Simulation summary

Compound, Symmetry, System, Method, Result
rhombohedral Ir7As5Te3Se8, "R3, No. 146", -, r2SCAN+rVV10, shear modulus of elasticity 88 GPa; modulus of elasticity 217 GPa
monoclinic SiTeO5, "C2/c, No. 15", -, DFT-r2SCAN, D_calc 4.50 g/cc; decomposition energy (negative if stable) 29 meV/atom; cohesive energy of the solid 4.82 eV atom⁻¹
Cs12(HF)(SH)6(SeH)4Te, Pm, (101) surface, r2SCAN+rVV10, surface energy γ 0.23 J m⁻²
(120)-oriented orthorhombic ordered InSb0.25As0.75 surface, "Pmn21, No. 31", -, DFT-r2SCAN, surface energy γ 0.46 J m⁻²